Calculated properties

α-titanium (space group P6_3/mmc), (10-11) surface plane; r2SCAN meta-GGA; work function 3.98 eV; vs expt.: Ti (P63/mmc): work function 4.1 eV (approximate value, photoelectric threshold)
tetragonal Cu7Cs2Te2Se4 (space group P4mm); r2SCAN meta-GGA; theoretical band gap 0.00 eV
hexagonal Pt2Cs (space group P6/mmm); DFT (PBEsol); energy of formation 0.24 eV/atom
hexagonal samarium oxide (space group P-3m1); r2SCAN, with faces that a learned potential relaxed and DFT didn't; formation energy of a 5 nm particle, from slabs that a learned potential relaxed and DFT didn't -3.578 eV per atom
hexagonal InPd2Pr (space group P6_3/mmc); r2SCAN meta-GGA (remark: 4f moments left out); net moment 0.00 μB/atom
LiCrNH (space group P4/mmm); r2SCAN meta-GGA; volume 8.0 Å³/atom
1% tensile-strained H–Si1Ge1–H with electron doping of 6×10¹² cm⁻²; LDA (rigid bands); Stark shift of the gap -18 meV; gate voltage 1.20 V; capacitance-equivalent thickness 2.10 nm
tetragonal InRuSc2 (space group P4/mmm); r2SCAN+rVV10; density 6.65 g/cm³; energy above competing phases -96 meV/atom; cohesive energy 5.10 eV/atom; states at Fermi level 0.30 per eV per atom
tetragonal BiBa4As (space group P4/nmm), (101) surface plane; DFT (PBE); work function 2.11 eV
hexagonal MoNb2B6 (space group P6/mmm); r2SCAN meta-GGA (remark: the magnetic order is undecided); net moment 0.05 μB/atom
Au(111)-supported Au3Ag overlayer (applied strain +2%, 300 °C, 100 Pa); RPBE; lowest exchange energy with the second layer -0.08 eV; barrier of O + H 0.77 eV; barrier of OH + H 0.26 eV
ThSi2N2 (space group P-3m1), (01-11) surface; r2SCAN meta-GGA; surface energy 1.17 J/m2